Computed values

GeCSi6 in #8 was studied in PBEsol, where its density of states within about 0.4 eV of the Fermi energy equals 0.047 states/eV per atom.
a (110)-oriented cubic CdSe surface in #216 (film 8.6 angstroms in thickness) was studied in PET-MAD-S 1.6 (machine-learned potential), where its γ_surf equals 0.36 J/m².
Within rev-vdW-DF2, a neutral C-on-Si antisite (site 1 of 2) in Ge5Si2C in P3m1 (32-atom cell) is found to have a density of states within about 0.4 eV of the Fermi energy of 0.128 states/eV per atom.
In the lab, Fe0.6Ni0.4 (alloy, Fm-3m) shows an ordered moment of 2.44 μB (polycrystal, for Fe, 298 K, disordered, neutron scattering). Fe3Ni2 in R-3m was studied in WC, where its density of states within about 0.2 eV of the Fermi energy equals 1.116 states/eV per atom, its spin polarization around the Fermi energy equals -70.40 % and its highest spin moment of any atom equals 2.727 μ_B.
Zn substituting for Ga (site 1 of 3) in Ga3AlP3Sb in P3m1 (1 in 12) was studied in PBEsol (remark: doubtful: the moment doesn't fit the electron count, so bands are partly filled on this k-mesh), where its total magnetization of the cell equals 0.552 μ_B and its highest spin moment of any atom equals 0.057 μ_B.
Within PBEsol, a (001)-oriented delta′-Ti2N surface in #141 (film 8.8 angstroms in thickness) is found to have a mean nearest-neighbour distance of 2.041 Å, a vertical distance between the film's topmost and bottommost nuclei of 6.819 Å and a minimum nearest-neighbour distance of 2.012 Å.
A S-for-Te substitution (6-fold site) in a sheet of Bi2Te3 (1 out of 21) was studied in PBE, where its unit-cell edge length a equals 4.406 Å, its vertical distance between the top and bottom atoms equals 7.611 Å, its avg. dopant–NN distance (6 neighbors) equals 3.130 Å and its relative change in area per atom equals -0.770 %.
Within PBE, a (111)-oriented Cu3Au-type PtNi3 surface (film 8.4 angstroms in thickness) is found to have a mean nearest-neighbour distance of 2.543 Å, a vertical distance between the film's topmost and bottommost nuclei of 6.344 Å and a minimum nearest-neighbour distance of 2.526 Å.
Within PBEsol, an isolated sheet of HfTe2 in #164 (layer count 2) is found to have a density of states within about 0.2 eV of the Fermi energy of 0.271 states/eV per atom.
A neutral Te vacancy (site 1 of 5) in Zn6SeTe5 in P3m1 (36-atom cell, from the pure elements) was studied in PBE (remark: doubtful: it includes the strain energy of another functional's geometry), where its formation energy E_f equals 2.06 eV.
A neutral native Si interstitial in ordered Ge0.5Si2.5N4 in #6 (28-atom cell, μi = μi(pure element)) was studied in PET-OMat-S (machine-learned potential), where its formation energy E_f equals 3.01 eV.
Within PBE, a Mn-for-Mg substitution in NiAs-type MgS (1 out of 18) (remark: doubtful) is found to have a total magnetization of the cell of 5 μ_B and a highest spin moment of any atom of 4.315 μ_B.
AlGa4Sb2As3 in #8 was studied in MACE-MPA-0 (machine-learned potential), where its enthalpy of formation equals -0.27 eV per atom.
Within r2SCAN, Al substituting for Si (site 1 of 8) in TaNbSi4 in P2 (8.33% Al) is found to have a unit-cell edge length a of 4.797 Å, a lattice constant b of 8.308 Å, a unit cell dimension c of 6.608 Å, an avg. dopant–NN distance (14 neighbors) of 2.861 Å and an atomic volume change ΔΩ/Ω0 of 1.016 %.
The (10-10) surface of Sc2InAl3N6 in P31m (9.8 Å film) was studied in PBEsol, where its mean nearest-neighbour distance equals 1.916 Å, its vertical distance between the film's topmost and bottommost nuclei equals 8.533 Å and its minimum nearest-neighbour distance equals 1.819 Å.
A C-for-N substitution (site 1 of 2) in Ti4N4SO in #8 (1 out of 12) was studied in r2SCAN (remark: doubtful), where its theoretical max. energy gap near EF equals 0.944 eV.